First-principles data

- MnFePd6 in #123, (001) plane strained biaxially by +0.75%: RPBE D(E) averaged from about 0.2 eV below to about 0.2 eV above EF 0.696 states/eV per atom, near-EF spin polarization -20.54 %, highest spin magnetic moment among all atomic sites 4.032 μ_B